We ran r²SCAN+rVV10 on the reaction MoOCl4 → MoOCl3* + Cl* on Al2O3 (amorphous, bare surface) (1.11 nm² surface unit cell) (remark: one patch of a glass that a learned potential made) and found that its net Bader charge of the reacting Al atom at the TS is 2.57 e, its net Bader charge of the reacting O atom at the TS is -1.70 e, its net Bader charge of the reacting Mo atom at the TS is 2.48 e and its net Bader charge of the reacting Cl atom at the TS is -0.60 e.